Formula & Space group & Functional & Energy of formation [eV/atom] \\
\hline
Ni2B7P11 & Imm2 & GGA-PBE & -0.39 \\
tetragonal NbTi₅Sb₂ & P4̄m2 & GGA-PBE & -0.36 \\
Li2PtP & P63/mmc & r²SCAN & -0.80 \\
rhombohedral AlCuLa₂O₆ & R3̄ & r²SCAN & -2.89 \\
NaAgBi2S4 & Cmc21 & r2SCAN+D3 & -0.56 \\
CaRu2As2 & I4/mmm & r²SCAN & -0.74 \\
BaAgSn & P63/mmc & r²SCAN & -0.54 \\
trigonal Mn₂KH₅ & P321 & r²SCAN & -0.03 \\